ordered Mo0.5W0.5GeSi [Amm2] (m/n superlattice, m = 1, n = 1) was studied in r2SCAN, where its DOS within ~0.4 eV of EF equals 0.138 states/eV per atom.
Within PBE, GaCuCoAs [Pmn21] is found to have a DOS within ~0.4 eV of EF of 0.445 states/eV per atom.
Al2Cu2AgNi [P4mm] (m/n superlattice, m = 1, n = 1) was studied in LDA, where its DOS within ~0.4 eV of EF equals 0.319 states/eV per atom.
Within LDA, Hg2Nb3Zr3 [R-3] (m/n superlattice, m = 2, n = 2) is found to have a DOS within ~0.4 eV of EF of 0.993 states/eV per atom.
Within PBEsol, RhPdCu6N2 [P4/mmm] (m/n superlattice, m = 1, n = 1) (remark: doubtful) is found to have a DOS within ~0.4 eV of EF of 0.411 states/eV per atom.
Within PBE, hcp niobium is found to have a DOS within ~0.4 eV of EF of 1.372 states/eV per atom.
Within LDA, CoRhNi2Cu2 [Pmm2] (2 + 2 superlattice) is found to have a DOS within ~0.4 eV of EF of 1.292 states/eV per atom, a spin polarization around the Fermi energy of -42.56 % and a max. atomic spin moment ms of 1.643 Bohr magnetons.
Mo2VTaTi2 [Imm2] (m/n superlattice, m = 1, n = 1) was studied in PBEsol, where its DOS within ~0.4 eV of EF equals 0.873 states/eV per atom.